DFT results

According to r2SCAN+rVV10, R-3m CdCN2(01-12) on F-43m GaSb(100) has an interfacial work of separation of 0.63 J/m^2, a minimum atom–atom distance between film and substrate of 2.02 angstrom and an interface dipole potential of -0.77 eV.